transition-state theory with Eckart tunneling on PW6B95-D3(BJ)//ωB97X-D3(BJ) predicts that the gas-phase reaction Al(CH3)3 + SiH3NHSiH3 → Al(N(SiH3)2)(CH3)2 + CH4 (second reactant: a molecular model of an imide bridge; surface modeled: silicon nitride) (remark: not checked against measurements) has a log10 of the rate constant in cm³ molecule⁻¹ s⁻¹ (100 °C, high-pressure limit) of -17.2, a log10 of the rate constant in cm³ molecule⁻¹ s⁻¹ (200 °C, high-pressure limit) of -16.8, a log10 of the rate constant in cm³ molecule⁻¹ s⁻¹ (300 °C, high-pressure limit) of -16.5 and a log10 of the rate constant in cm³ molecule⁻¹ s⁻¹ (400 °C, high-pressure limit) of -16.3.
r²SCAN + Boltzmann transport with electron-phonon scattering gives Ir3Li in Imm2, orthorhombic (b > c > a) (remark: this method missed its lab check) a phonon-limited resistivity at 295 K (along a) of 9.06 μΩ cm, a phonon-limited resistivity at 295 K (along b) of 22.9 μΩ cm, a phonon-limited resistivity at 295 K (along c) of 16.9 μΩ cm, a phonon-limited resistivity at 295 K (from the conductivity's mean over directions) of 14.1 μΩ cm and an electron mean free path at 295 K, as ρλ over the phonon-limited resistivity of 5.32 nm.
rev-vdW-DF2 predicts that CCHCH2CCCHCHC adsorbed on Rh(211) has a shortest bond from adsorbate C to surface Rh of 1.96 Å and a longest C-C bond length within the adsorbate of 1.55 Å.
r²SCAN+rVV10 gives CpH adsorbed on bare NiSi(010), in the setting Pnma, whose b is the shortest axis (adsorbed as the whole molecule, 0.89 per square nanometre) (remark: not checked against measurements; the thin slab distorts; the surface is metastable, as it has a lower form) an adsorption energy (negative if bound) of -2.65 eV.
ωB97M-V/SMD//B3LYP-D4 predicts that the aqueous oxidation of the Si-H bond of Si(OSiH3)(SiH3)(OH)-H (a cluster model of silicon with oxygen) by HO2⁻ (3 additional explicit water molecules, 1 M etchant, stepwise oxidation) (remark: this method missed its lab check) has a Gibbs energy of the reactant complex relative to the separated reactants (25 °C) of -16.3 kJ/mol, a Gibbs energy of the first transition state relative to the separated reactants (Si-O forms, 25 °C) of 18.4 kJ/mol, a Gibbs energy of the intermediate relative to the separated reactants (adduct, 25 °C) of -10.0 kJ/mol and a Gibbs energy of the product complex relative to the separated reactants (25 °C) of -463.0 kJ/mol.
r²SCAN+rVV10 predicts that the reaction O-H* + HfCp(NMe2)3 → O-Hf(C5H5)(NMe2)2* + HNMe2 (HfCp(NMe2)3 = (cyclopentadienyl)tris(dimethylamido)hafnium) at a full inhibitor layer of butylamine (bound by BuNH2 + OH* → C4H10N* + H2O; 4.2 per nm²), less one molecule per cell, on a-HfO2 slab with 6.7 surface OH per nm² (1.19 nm² of surface per supercell) (remark: a surface atom is drawn up, over an unknown barrier; one patch of a glass that a learned potential made) has a Bader charge of the reacting H atom at the transition state of 0.59 e, a Bader charge of the reacting Hf atom at the transition state of 2.42 e and a Bader charge of the reacting N atom at the transition state of -1.19 e.
DFT (r2SCAN) predicts that an Ir substitutional on Ga in GaN (spin state with total moment 2 μB for defect charge 0 and 3 μB for defect charge -1) (remark: this method missed its lab check) has a transition level above valence band (0/-1) of 2.10 eV and a transition level below conduction band (0/-1) of 0.27 eV.
PBE0-D3(BJ)/SMD//B3LYP-D4 with no outer waters predicts that the aqueous conversion of [Ru(HPO4)(H2O)5]⁺ (octahedral, doublet, ligand bound by 1 phosphoryl O, protonated at phosphoryl O) to [Ru(H2PO4)(OH)(H2O)4]⁺ (octahedral, doublet, ligand bound by 1 phosphoryl O, protonated at phosphoryl O ×2) (balanced by liquid water; ligand, in any protonation state: phosphate) (remark: not checked against measurements) has a standard Gibbs energy change at 25 °C of -7.8 kJ/mol.
RPBE on r²SCAN+rVV10 geometries gives one Re atom on free-standing pristine monolayer 1H-WS2 (remark: the same calculation in r2SCAN+rVV10 missed its lab check; a second code binds it more weakly) an energy relative to the free atom (at the transition state for passing through) of 2.17 eV.
transition-state theory on HSE06-D3(BJ)//r²SCAN+rVV10 gives the reaction O-H* + HfCl4 → O-HfCl3* + HCl at a full inhibitor layer of (dimethylamino)trimethylsilane (bound by SiMe3(NMe2) + H* → SiC3H9* + C2H7N; 2.8 per nm²) on Cu2O(100) with 5.6 bridging OH per nm² (a model of copper's native oxide) (1.43 nm² cell, gas at 10 Pa) (remark: not checked against measurements; from a constrained structure, not a true saddle; the products lie above the transition state; the separated products may be too high; with estimated vibrations) a log10 of the net rate per site in s⁻¹, ignoring competing reactions (150 °C) of -17.0, a log10 of the net rate per site in s⁻¹, ignoring competing reactions (250 °C) of -13.4 and a log10 of the net rate per site in s⁻¹, ignoring competing reactions (350 °C) of -10.9.
CCSD(T)//ωB97X-D3(BJ) predicts that electron-impact cracking of BH(CO) gas to BH⁺ + CO + 2e⁻ (remark: not checked against measurements) has a thermochemical threshold energy at 0 K of 11.38 eV.
rev-vdW-DF2 predicts that solid Al(C8H20N3)H2 (C8H20N3 has SMILES CN(C)CC[N-]CCN(C)C) (molecular crystal, space group Pbcn, 4 formula units per primitive cell) has a density of 1.069 g/cm³, a shortest lattice constant of 9.218 Å, a middle lattice constant of 10.899 Å and a longest lattice constant of 11.584 Å.
DFT (r2SCAN) predicts that a Ba substitutional on Sn in cassiterite (SnO2) has a Bader charge of the Ba atom (defect charge +2) of 1.60 e, a Bader charge of the Ba atom (defect charge 0) of 1.71 e, a Bader charge of the Ba atom (defect charge -1) of 1.62 e and a Bader charge of the Ba atom (defect charge -2) of 1.55 e.
ωB97M(2)//PBE0-D3(BJ) gives the gas-phase reaction SiCl4(SMe2) → SiCl4 + Me2S (remark: not checked against measurements; a ligand is only loosely held) a bond dissociation enthalpy at 298 K of 9.8 kJ/mol.
rev-vdW-DF2//r²SCAN+rVV10 predicts that the ligand transfer F* + Si(CH3)3(NMe2) → NMe2* + SiF(CH3)3, which hands NMe2 to a top Si atom (originally bonded to 3 O and 1 F) on (101) surface of α-cristobalite SiO2 with 4.9 F/nm² (periodic surface cell, 1.63 nm² in area) (remark: r2SCAN+rVV10 missed its lab check on barriers) has an activation barrier (from the adsorbed state) of 1.19 eV, a transition-state energy (relative to the separated reactants) of 0.74 eV, a reverse barrier (from the adsorbed products) of 1.50 eV and an overall barrier (largest rise from any state to a later one, desorption included) of 1.19 eV.
RPBE//rev-vdW-DF2 predicts that ScCl3* + Al* → ScCl2* + AlCl* on the Al/Sc-terminated Al3Sc(111) surface has an activation barrier from the separately adsorbed reactants of 0.73 eV.
ωB97M-V//ωB97X-D3(BJ) predicts that the gas-phase ion-pair formation e⁻ + SnF4(NCMe) → SnF4⁻ + MeCN⁺ + e⁻ (NCMe: acetonitrile) (remark: not checked against measurements) has a thermochemical threshold energy at 0 K of 10.15 eV.
DFT (r2SCAN) predicts that O-deficient site (V_O) with added N close to the a-Al2O3/a-In3GaZn2O8 interface (6.7 Å deep in a-In3GaZn2O8, measured from interface 2) (remark: one site in one model; a metastable level in HSE06; the glass itself may hold the carrier; includes a wider rearrangement of the stack; the same calculation in HSE06 missed its lab check) has a transition level above valence band of amorphous In3GaZn2O8 (+3/+2) of 0.49 eV and a transition level above valence band of amorphous In3GaZn2O8 (+2/+1) of 0.82 eV.
DD-RSH-CAM predicts that a B substitutional on S in ordered GeSe0.75S0.25 in P-1, triclinic (ordered alloy) has a highest stable charge of 1 e and a lowest stable charge of -3 e.
RPBE//r²SCAN+rVV10 predicts that an inhibitor layer of octylphosphonic acid (bound by OctPO3H2 → PC8H18O3* + ½ H2) on bare W(110) (1.48 nm² cell) (remark: r2SCAN+rVV10 missed its lab check on layers' densities and losses) has a reaction energy per added molecule (from 4 to 4.7 per nm²) of 1.23 eV.
DFT (r2SCAN) gives an In atom (neighbours O at 2.09, 2.12, 2.15, 2.17 and 2.21 Å; nearest metal Ga at 3.00 Å; 2.11 Å from the defect) at an O vacancy (charge +1; the missing O was bonded to 1 In, 1 Ga and 2 Zn; nearest metals Ga at 1.6 Å, In at 2.1 Å, Zn at 2.5 Å, Zn at 2.5 Å and Zn at 3.7 Å) in amorphous InGaZnO4 quenched at 3 K/ps (remark: not checked against measurements; a learned potential made the glass; this method's Ga and In couplings were 30 to 70% too small in two measured radicals; the isotropic part lacks core polarization; this form is never the stable one in HSE06) an isotropic ¹¹⁵In hyperfine coupling of 296 MHz, a principal ¹¹⁵In hyperfine value (smallest in size) of 277 MHz, a principal ¹¹⁵In hyperfine value (middle in size) of 278 MHz and a principal ¹¹⁵In hyperfine value (largest in size) of 334 MHz.
PBE0-D3(BJ)//ωB97X-D3(BJ) predicts that the reactant-side complex (C6H5NH2 + Si(OCH3)(OSiH3)3 → CH3OH + Si(OSiH3)3(NHC6H5), gas phase) (singlet; second reactant: a molecular model of a methoxy group; surface modeled: silica) (remark: not checked against measurements) has an enthalpy at 298 K relative to the separated reactants of -30.2 kJ/mol.
r²SCAN-D4//ωB97X-D3(BJ) predicts that the gas-phase dissociative electron attachment e⁻ + NEtMe → MeN=CH2 + CH3⁻ (parent molecule: ethylmethylaminyl radical) (remark: not checked against measurements) has a thermochemical threshold energy at 0 K of 1.19 eV.
RPBE gives 2-atom gold cluster on the (100) surface of copper (unreacted adsorbed state) (remark: the same calculation in r2SCAN+rVV10 missed its lab check) an energy of the heaped or upright form less the flat-lying form of 1.16 eV.
DFT (r2SCAN) gives regular O site near the interface between amorphous InGaZnO4 and amorphous Al2O3 on top of it (1.2 Å into the amorphous Al2O3 from interface 1, total charge +1, reaction: O-H → H on another O, sought towards the channel's middle) (remark: one path at one site in one model; the products have a lower arrangement; not checked against measurements) a reverse barrier of 1.00 eV and a reaction energy (final less initial state) of -0.73 eV.
LAK on r²SCAN geometries gives an In atom (neighbours O at 2.05, 2.19, 2.23, 2.24 and 2.37 Å; H at 1.78 Å; nearest metal Zn at 3.14 Å; 1.78 Å from the defect) at interstitial H (charge -1; as H on metal; nearest metals In at 1.8 Å, In at 2.0 Å, In at 2.9 Å, Zn at 3.0 Å and Zn at 3.0 Å) in amorphous 1:1:2 indium-gallium-zinc oxide (remark: such values missed their lab check, which had only other elements; a learned potential made the glass; usually not the lowest form at this charge; includes a lasting rearrangement of the glass) a quadrupole coupling C_Q of ¹¹⁵In of -342 MHz and a field-gradient asymmetry η of 0.47.
transition-state theory on ωB97M-V//r²SCAN+rVV10 gives the reaction N-H* + RuCp2 → N-Ru(C5H5)* + CpH (RuCp2 = bis(cyclopentadienyl)ruthenium) on amorphous Si3N4 with 4.3 NH2 and 4.3 NH per nm² (1.16 nm² cell, gas at 10 Pa) (remark: r2SCAN+rVV10 missed its lab check on sticking probabilities; its edge-sharing tetrahedra may be unusually reactive; one patch of a glass that a learned potential made; the slab has a lower form) a log10 of the net rate per site in s⁻¹, ignoring competing reactions (150 °C) of -25.4, a log10 of the net rate per site in s⁻¹, ignoring competing reactions (250 °C) of -20.6, a log10 of the net rate per site in s⁻¹, ignoring competing reactions (350 °C) of -17.4 and a log10 of the net rate per site in s⁻¹, ignoring competing reactions (450 °C) of -15.0.
r²SCAN+rVV10 gives monoclinic (P21/c) Hf0.5Zr0.5O2 with Ca on 3.12% of the cation sites and compensating vacancies on 1.56% of the O sites (clamped to the polar phase's (001) plane at +1% biaxial strain, in its own lowest orientation, one quasi-random Zr16Hf15CaO63 cell) an effective coordination number of Ca of 5.9, a mean bond length of Ca of 2.282 Å, an effective coordination number of Hf of 6.7, a mean bond length of Hf of 2.132 Å, an effective coordination number of Zr of 6.6 and a mean bond length of Zr of 2.145 Å.
transition-state theory on r²SCAN+rVV10 gives isopropoxodimethylaluminium adsorbed on a full inhibitor layer of acetylacetone (enol) (bound by Hacac + OH* → C5H7O2* + H2O; 3.6 per nm²), less one molecule per cell, on a-Al2O3 slab with 7.2 surface OH per nm² (1.11 nm² slab cell, gas phase at 10 Pa) (remark: not checked against measurements; a better pose may have been missed; one patch of a glass that a learned potential made; the slab has a lower form; with estimated vibrations) a log10 of the equilibrium fractional coverage by the intact molecule, ignoring reactions (250 °C) of -3.6.
r²SCAN+rVV10//rev-vdW-DF2 predicts that adsorbed CH3C(C)(CH3)NH2 on Ni(111) (remark: the same calculation in rev-vdW-DF2 missed its lab check) has a formation energy (against CH4(g), NH3(g) and H2(g)) of 3.01 eV.
ωB97M(2)//PBE0-D3(BJ) gives the gas-phase reaction ReO3(OH) → ReO3 + OH (remark: not checked against measurements) a bond dissociation enthalpy at 298 K of 443.9 kJ/mol.
DFT (r2SCAN) predicts that t-HfO2 (space group P42/nmc) co-doped with 6.25% Gd and 6.25% Sc on cation sites plus 3.12% compensating V_O per O site (no applied stress, one SQS realization with cell contents Hf28Gd2Sc2O62) (remark: not checked against measurements; the tetragonal cell is distorted, and is tetragonal only on average) has a mean optical permittivity of 4.65.